DFT results

Formula; Symmetry; Theory; Result
Ag2HgSiTe4; I-42m; r²SCAN+rVV10; "mean atoms-in-molecules (AIM) charge on Ag 0.13 e; mean atoms-in-molecules (AIM) charge on Hg 0.20 e; mean atoms-in-molecules (AIM) charge on Si 0.89 e; mean atoms-in-molecules (AIM) charge on Te -0.34 e"
ScTa4Mn5; P4/mmm; DFT (r2SCAN); "mean atoms-in-molecules (AIM) charge on Sc 1.24 e; mean atoms-in-molecules (AIM) charge on Ta 0.62 e; mean atoms-in-molecules (AIM) charge on Mn -0.75 e"
CaTcCl6; C2/m; r²SCAN+rVV10; "mean atoms-in-molecules (AIM) charge on Ca 1.61 e; mean atoms-in-molecules (AIM) charge on Tc 1.71 e; mean atoms-in-molecules (AIM) charge on Cl -0.55 e"
CaCu4Au; F-43m; DFT (r2SCAN); "mean atoms-in-molecules (AIM) charge on Ca 1.36 e; mean atoms-in-molecules (AIM) charge on Cu -0.15 e; mean atoms-in-molecules (AIM) charge on Au -0.76 e"
LaAg2GaGe; P4/nmm; DFT (r2SCAN); "mean atoms-in-molecules (AIM) charge on La 1.58 e; mean atoms-in-molecules (AIM) charge on Ag -0.53 e; mean atoms-in-molecules (AIM) charge on Ga 0.01 e; mean atoms-in-molecules (AIM) charge on Ge -0.53 e"
PbSCl; C2/m; r²SCAN+rVV10; "mean atoms-in-molecules (AIM) charge on Pb 1.22 e; mean atoms-in-molecules (AIM) charge on S -0.51 e; mean atoms-in-molecules (AIM) charge on Cl -0.70 e"
LaIr6Ge4; P-6m2; DFT (r2SCAN); "mean atoms-in-molecules (AIM) charge on La 1.63 e; mean atoms-in-molecules (AIM) charge on Ir -0.60 e; mean atoms-in-molecules (AIM) charge on Ge 0.50 e"
NaLaMgPoO6; P21/m; DFT (r2SCAN); "mean atoms-in-molecules (AIM) charge on Na 0.89 e; mean atoms-in-molecules (AIM) charge on La 2.18 e; mean atoms-in-molecules (AIM) charge on Mg 1.77 e; mean atoms-in-molecules (AIM) charge on Po 3.01 e; mean atoms-in-molecules (AIM) charge on O -1.31 e"